Task: estimate the PET-OMat-S (machine-learned potential) result for Sc4ZrHg (space group P4/mmm) (remark: without LO-TO splitting).
Answer: highest zone-center phonon frequency 188 cm-1

Q: What does PET-MAD-S 1.6+D3(BJ) (machine-learned potential) give for Ag2AlGaS4 (space group I-4) (remark: without LO-TO splitting)?
A: The highest zone-center phonon frequency is 430 cm-1.